When a pair made of an O monovacancy and an O monovacancy (V_O–V_O) in rutile germanium(IV) oxide (charge +1, spin 1/2, about C2h symmetry, nucleus: O with 3 Ge at 1.85 to 1.95 Å, 3.42 Å from the atom with the most spin, mean of 4 alike) is calculated with r2SCAN on HSE06 geometries (remark: in a test radical the isotropic part was over 25% off the all-electron value), the ¹⁷O A_iso is -2.90 MHz and the ¹⁷O anisotropic hfi parameter (A∥ − a)/2 is -0.48 MHz.

We ran r2SCAN on HSE06 geometries on a pair made of a Si dopant on a Hf site and a Si dopant on a Hf site (Si_Hf–Si_Hf) in ferroelectric orthorhombic hafnium(IV) oxide (charge +1, spin 1/2, about C1 symmetry, nucleus: O with 1 Si at 1.65 Å and 2 Hf at 2.17 to 2.31 Å, 2.53 Å from the atom with the most spin) (remark: a lower, rearranged state exists; the electron may be partly the host's own; in a test radical the isotropic part was over 25% off the all-electron value) and found that its ¹⁷O A_iso is -21.3 MHz and its ¹⁷O anisotropic hfi parameter (A∥ − a)/2 is -13.8 MHz.

We ran PBEsol on HSE06 geometries on a pair made of a Hf dopant on an Al site and an Al monovacancy (Hf_Al–V_Al) in theta-aluminum(III) oxide (charge +1, spin 3/2, on the Al site with 4 O at a mean 1.77 Å and the Al site with 4 O at a mean 1.77 Å, about Cs symmetry, nucleus: O with 2 Al at 1.80 to 1.89 Å, with the most spin, mean of 2 alike) (remark: the ground state is unsure) and found that its ¹⁷O A_iso is -10.2 MHz, its ¹⁷O anisotropic hfi parameter (A∥ − a)/2 is -33.8 MHz, its nuclear quadrupole coupling constant of ¹⁷O is -10.7 MHz and its Voronoi spin population of the atom is 0.670 electrons.

We ran PBEsol on HSE06 geometries on a S dopant on an O site (S_O) in monoclinic zirconium(IV) oxide (charge +3, spin 1/2, on the O site with 3 Zr at a mean 2.09 Å, about C1 symmetry, nucleus: O with 4 Zr at 2.07 to 2.30 Å, 2.61 Å from the atom with the most spin) (remark: this charge is never the stable one) and found that its ¹⁷O A_iso is -4.46 MHz, its ¹⁷O anisotropic hfi parameter (A∥ − a)/2 is -3.10 MHz, its nuclear quadrupole coupling constant of ¹⁷O is -1.23 MHz and its Voronoi spin population of the atom is 0.020 electrons.

We ran DD-PBE0 on HSE06 geometries on an Ag dopant on a Si site (Ag_Si) in α-quartz silicon(IV) oxide (charge +1, spin 1, about C1 symmetry, nucleus: O with 1 Si at 1.70 Å and 1 Ag at 2.23 Å, 2.94 Å from the atom with the most spin) (remark: a lower, rearranged state exists; may be spin-contaminated) and found that its ¹⁷O A_iso is -27.5 MHz, its ¹⁷O anisotropic hfi parameter (A∥ − a)/2 is -69.0 MHz, its nuclear quadrupole coupling constant of ¹⁷O is -15.2 MHz and its Voronoi spin population of the atom is 0.945 electrons.

We ran PBEsol on HSE06 geometries on a pair made of a P dopant on a Si site and H at an interstitial site (P_Si–H_i) in hafnon (hafnium(IV) silicate) (charge -1, spin 1/2, about C1 symmetry, nucleus: O with 1 P at 1.78 Å and 2 Hf at 2.09 to 2.23 Å, 1.78 Å from the atom with the most spin) (remark: this charge is never the stable one) and found that its ¹⁷O A_iso is -101 MHz, its ¹⁷O anisotropic hfi parameter (A∥ − a)/2 is -10.8 MHz, its nuclear quadrupole coupling constant of ¹⁷O is -4.83 MHz and its Voronoi spin population of the atom is 0.090 electrons.

When Al on Y's site next to Si on Y's site in cubic Y2O3 (Ia-3) (charge 0, spin 1/2, on the Y site with 6 O at a mean 2.28 Å and the Y site with 6 O at a mean 2.28 Å, about C1 symmetry, nucleus: O with 4 Y at 2.22 to 2.37 Å, 2.37 Å from the atom with the most spin) is calculated with DFT-HSE06 (remark: this charge is never the stable one), the ¹⁷O A_iso is -16.8 MHz, the ¹⁷O anisotropic hfi parameter (A∥ − a)/2 is -3.00 MHz, the nuclear quadrupole coupling constant of ¹⁷O is -0.94 MHz, the EFG asymmetry parameter η is 0.43, the Voronoi spin population of the atom is 0.059 electrons and the net s-electron spin within the atom's projector augmented-wave sphere is 0.002 electrons.

We ran DFT-HSE06 on a pair made of a Na dopant on a Zn site and an O monovacancy (Na_Zn–V_O) in wurtzite zinc monoxide (charge 0, spin 1/2, about Cs symmetry, nucleus: O with 4 Zn at 1.93 to 2.01 Å, 4.6 Å from the atom with the most spin) (remark: this charge is never the stable one) and found that its ¹⁷O A_iso is -14.7 MHz, its ¹⁷O anisotropic hfi parameter (A∥ − a)/2 is -3.45 MHz, its nuclear quadrupole coupling constant of ¹⁷O is -1.00 MHz, its EFG asymmetry parameter η is 0.02, its Voronoi spin population of the atom is 0.021 electrons and its net s-electron spin within the atom's projector augmented-wave sphere is 0.002 electrons.

When N on O's site next to N on O's site in hexagonal La2O3 (P-3m1) (charge +2, spin 1, on the O site with 6 La at a mean 2.73 Å and the O site with 4 La at a mean 2.39 Å, about Cs symmetry, nucleus: O with 4 La at 2.36 to 2.42 Å, 3.15 Å from the atom with the most spin, mean of 2 alike) is calculated with DFT-HSE06, the ¹⁷O A_iso is -1.35 MHz, the ¹⁷O anisotropic hfi parameter (A∥ − a)/2 is -0.76 MHz, the Voronoi spin population of the atom is 0.014 electrons and the site-projected net spin of p character (PAW sphere) is 0.009 electrons.

When Cd on Ga's site in beta-Ga2O3 (C2/m) (charge +1, spin 1, on the Ga site with 6 O at a mean 2.00 Å, about Cs symmetry, nucleus: O with 2 Ga at 1.83 Å and 1 Cd at 2.06 Å, 3.14 Å from the atom with the most spin) is calculated with r2SCAN on HSE06 geometries (remark: in a test radical the isotropic part was over 25% off the all-electron value), the ¹⁷O A_iso is -24.4 MHz and the ¹⁷O anisotropic hfi parameter (A∥ − a)/2 is -13.0 MHz.

When a pair made of a Ga dopant on a Mg site and a Mg monovacancy (Ga_Mg–V_Mg) in rock-salt magnesium monoxide (charge +1, spin 1, about C2v symmetry, nucleus: O with 6 Mg at 2.08 to 2.14 Å, 2.95 Å from the atom with the most spin, mean of 4 alike) is calculated with PBEsol on HSE06 geometries, the ¹⁷O A_iso is -0.49 MHz, the ¹⁷O anisotropic hfi parameter (A∥ − a)/2 is -2.88 MHz, the nuclear quadrupole coupling constant of ¹⁷O is -0.67 MHz and the Voronoi spin population of the atom is 0.036 electrons.